Computed values

A neutral Pd(Ga) center in GaMnPd2 in P4/mmm (supercell size: 32 atoms) was studied in r2SCAN, where its density of states within about 0.4 eV of the Fermi energy equals 0.353 states/eV per atom, its spin polarization near EF equals -31.17 %, its total spin magnetic moment of the cell equals 36.56 Bohr magnetons and its largest atomic spin magnetic moment equals 4.138 Bohr magnetons.

Within PBEsol, BaCaCo5Ge4 in Cm is found to have a density of states within about 0.4 eV of the Fermi energy of 0.815 states/eV per atom, a spin polarization near EF of -20.90 %, a largest atomic spin magnetic moment of 0.724 Bohr magnetons and an excess enthalpy over a mechanical mixture of C2/m Ba2Co5Ge4 and C2/m Ca2Co5Ge4 of 23.32 meV/atom.

Within N12, Ag2CuS8Ti3 in R-3m is found to have a density of states within about 0.4 eV of the Fermi energy of 0.358 states/eV per atom and an excess enthalpy over a mechanical mixture of R-3m Ti3Cu3S8 and R-3m Ti3Ag3S8 of 12.90 meV/atom.

Au2IrZn5 in C2/m was studied in PBEsol, where its density of states within about 0.4 eV of the Fermi energy equals 0.292 states/eV per atom.

Zr4SiGe7 in Cm was studied in PBEsol, where its density of states within about 0.4 eV of the Fermi energy equals 0.309 states/eV per atom, its Hill-averaged shear modulus GH equals 82.68 GPa, its modulus of elasticity (Hill average) equals 202.2 GPa, its highest Γ-point phonon frequency of the simulation cell equals 280.7 cm⁻¹, its excess enthalpy over a mechanical mixture of Cmcm ZrSi2 and Cmcm ZrGe2 equals 6.265 meV/atom and its Poisson's ratio (Voigt–Reuss–Hill average) equals 0.223.

C substituting for N in ScZrN in P3m1 (1 in 9) was studied in LDA, where its density of states within about 0.4 eV of the Fermi energy equals 0.788 states/eV per atom.

HfK2O6Ta in Fm-3m was studied in LDA, where its density of states within about 0.4 eV of the Fermi energy equals 0.477 states/eV per atom.

A N(O) center (site 1 of 3) in O5PW in C2/c (site fraction 1/20) was studied in r2SCAN, where its density of states within about 0.4 eV of the Fermi energy equals 0.370 states/eV per atom.

Within HSE06, a neutral Pt(i) center in In4Pt3 in R-3m (supercell size: 28 atoms) is found to have a density of states within about 0.4 eV of the Fermi energy of 0.356 states/eV per atom.

Within vdW-DF-C09, a neutral Mo vacancy in Ti3MoSi4 in Cmc21 (32-atom cell) is found to have a density of states within about 0.4 eV of the Fermi energy of 0.502 states/eV per atom.

Within r2SCAN, a neutral Te-on-Au antisite in Co2AuTe4 in I41/amd (28-atom cell) is found to have a density of states within about 0.4 eV of the Fermi energy of 0.354 states/eV per atom.

A Nb(Ta) center in S2TaTe2W in P-6m2 (11.1% Nb doping) was studied in rVV10 (remark: doubtful: the cells may differ in a second way, such as a distortion that only some of them made, so their differences needn't come from the stated change), where its density of states within about 0.4 eV of the Fermi energy equals 0.671 states/eV per atom.